When a defect pair of an Al substitutional on Si and a N vacancy defect in β-trisilicon tetranitride (charge -1, spin 1/2, on the N site with 3 Si at a mean 1.73 Å, about Cs symmetry, nucleus: N with 2 Si at 1.70 Å and 1 Al at 1.89 Å, 2.98 Å from the atom with the most spin) is calculated with HSE06, the isotropic hyperfine parameter A_iso of ¹⁴N is 10.8 MHz, the ¹⁴N dipolar HFCC A_dip (A∥ = A_iso + 2A_dip) is 1.25 MHz, the C_Q(¹⁴N) is -2.01 MHz, the EFG asymmetry parameter η is 0.38, the site spin magnetisation (Voronoi-cell integration) is 0.028 electrons and the s contribution to the site's PAW-sphere spin magnetisation is 0.004 electrons.
When a Ni substitutional on Ga in wurtzite gallium mononitride (space group P6₃mc) (charge -1, spin 1, about C1 symmetry, nucleus: N with 3 Ga at 1.91 Å and 1 Ni at 2.02 Å, 2.02 Å from the atom with the most spin) is calculated with PBEsol on HSE06 geometries, the isotropic hyperfine parameter A_iso of ¹⁴N is 10.9 MHz, the ¹⁴N dipolar HFCC A_dip (A∥ = A_iso + 2A_dip) is 2.86 MHz, the C_Q(¹⁴N) is -0.28 MHz and the site spin magnetisation (Voronoi-cell integration) is 0.123 electrons.
We ran DD-PBE0 on HSE06 geometries on Si on Al's site in wurtzite AlN (space group P63mc) (charge 0, spin 1/2, about Cs symmetry, nucleus: N with 4 Al at 1.87 to 1.88 Å, 3.52 Å from the atom with the most spin) (remark: this charge is never the stable one) and found that its isotropic hyperfine parameter A_iso of ¹⁴N is 24.9 MHz, its ¹⁴N dipolar HFCC A_dip (A∥ = A_iso + 2A_dip) is 1.24 MHz, its C_Q(¹⁴N) is -0.16 MHz and its site spin magnetisation (Voronoi-cell integration) is 0.040 electrons.